Simulation summary

Task: estimate the PBEsol on r2SCAN geometries result for Ga replacing W at a stacking fault with (110) fault plane in tungsten silicide (WSi2) (I4/mmm) (fault vector 1/4[1-11]) (remark: not checked against measurements).
Answer: segregation energy (on the site nearest the fault plane, negative if bound) -0.061 eV and segregation energy (on the lowest site near the fault, negative if bound) -0.292 eV